| Compound | Case | Theory | Remark | Result |
|---|---|---|---|---|
| otherwise H-covered Si(110) | reaction H2Se(g) → SeH* + H* (dissociative adsorption) at two bonded surface atoms (bare Si and bare Si), 1.25 nm² cell | HSE06-D3(BJ)//r2SCAN+rVV10 with a CCSD(T) cluster correction | not checked against measurements | adsorption energy before reaction (negative if bound) -0.81 eV; reaction energy from separated reactants to product -2.92 eV |
| SiO2(101) (α-cristobalite) with a surface hydroxyl density of 4.9 nm⁻² in the form of single silanols | etch step (*NH)2(*O)SiF + HF(g) → (*NH)(*O)SiF2···*NH2 (HF adding across the Si-N back bond; NH in place of two of the site's O neighbours), 1.63 nm² cell | RPBE//r2SCAN+rVV10 | not checked against measurements | adsorption energy before reaction (negative if bound) -0.23 eV; reaction energy relative to the separated reactants 0.01 eV; reaction energy relative to the separated reactants, at the most favorable site found 0.02 eV |